Simulation summary

formula; system; functional; remark; segregation energy relative to an interstitial site in bulk Cu (negative = favorable segregation) [eV]
B at the Cu(111)/Ta-terminated rock-salt TaN(111) coincidence interface; substituting on the most open Cu site, one solute atom per 0.72 nm², matched at 13:9 surface cells, rotated by 13.9°, TaN strained by -2.3% and -2.3%; DFT (r2SCAN); "not checked against measurements; an idealized interface, with no sites tried inside the TaN; the partner has distorted"; -0.83